Simulation summary

| Crystal | Symmetry | Theory | ΔE$_f$ [eV/atom] |
|---|---|---|---|
| Sc$_4$PdAg$_3$ | P4/mmm, #123 | HSE | -0.48 |